r2SCAN with spin–orbit coupling predicts that valence-band holes in ThGa2 (space group I41/amd) (remark: The undoped crystal's own electrons and holes change the coefficient by 10 μV/K or more up to 10²⁰ per cm³ at 300 K, up to 10²⁰ at 600 K and up to 10²¹ at 900 K, and the second set's often at heavier doping and lower temperature too. Those values hang on the overlap, and on giving electrons and holes the same relaxation time. r2SCAN can close a real gap. HSE06 gives these bands no gap) has a Seebeck coefficient at 900 K (doping 1e+18 per cm³) of 7 μV/K, a Seebeck coefficient at 900 K (doping 1e+19 per cm³) of 9 μV/K, a Seebeck coefficient at 900 K (doping 1e+20 per cm³) of 21 μV/K and a Seebeck coefficient at 900 K (doping 1e+21 per cm³) of 66 μV/K. r2SCAN with spin–orbit coupling predicts that valence-band holes in Cs3VO(CO3)(O2)2 (space group Cm) (remark: The holes are so heavy that they may hop rather than move in bands, which the calculation assumes) has a Seebeck coefficient at 300 K (doping 1e+18 per cm³) of 780 μV/K, a Seebeck coefficient at 300 K (doping 1e+19 per cm³) of 581 μV/K, a Seebeck coefficient at 300 K (doping 1e+20 per cm³) of 382 μV/K and a Seebeck coefficient at 300 K (doping 1e+21 per cm³) of 177 μV/K. DFT-r2SCAN predicts that Sc(H2PO4)3 (space group R3c) has a rms displacement at 298 K (Sc, c) of 0.078 Å, a rms displacement at 298 K (Sc, perpendicular to c) of 0.086 Å, a rms displacement at 298 K (H, c) of 0.181 Å, a rms displacement at 298 K (H, perpendicular to c) of 0.216 Å, a rms displacement at 298 K (P, c) of 0.105 Å and a rms displacement at 298 K (P, perpendicular to c) of 0.109 Å. DFT-r2SCAN predicts that NbPtGa (space group F-43m) has a highest phonon frequency of 254 cm-1, a highest longitudinal phonon frequency at gamma of 240 cm-1, a mean phonon frequency of 173 cm-1, a Debye temperature of the mean phonon frequency of 331 K, a widest phonon gap of 13 cm-1 and a zero point energy of 32.1 meV/atom. r2SCAN and r2SCAN+rVV10 gives CaAgSb (space group P63mc) (remark: signs depend on the cell's orientation) an ions' part of the Pockels coefficient (r13) of -3.67 pm/V, an ions' part of the Pockels coefficient (r51) of -0.85 pm/V and an ions' part of the Pockels coefficient (r33) of -1.32 pm/V. DFT-r2SCAN gives Hf2(PO4)2(SO4) (space group Cc) a largest longitudinal e of 0.16 C/m², a largest longitudinal d of 1.2 pC/N, a largest shear d of 2.2 pC/N, a size of hydrostatic d of 0.4 pC/N, a largest longitudinal g of 17.4 mV m/N and a largest thickness coupling k2 of 0.2 %. DFT-r2SCAN gives the Se 3d photoelectron line of CuSc5Se8 (space group F-43m) (reference: 2H-NbSe2, in space group 194) a binding energy from the valence band top of 53.27 eV, a binding energy shift of 0.17 eV, an initial state part of the shift of -0.54 eV and a screening part of the shift of 0.71 eV. DFT-r2SCAN gives Sr3B2N4 (space group Pm-3m) a vibrational free energy (50 K) of 78 meV/atom, a vibrational free energy (100 K) of 75 meV/atom, a vibrational free energy (200 K) of 62 meV/atom, a vibrational free energy (298 K) of 41 meV/atom, a vibrational free energy (600 K) of -60 meV/atom and a vibrational free energy (1000 K) of -246 meV/atom.